DFT results

compound, method, remark, spin multiplicity of the ground state
gaseous GeI, ωB97M-V//PBE0-D3(BJ), spin-orbit coupling is treated only roughly, 2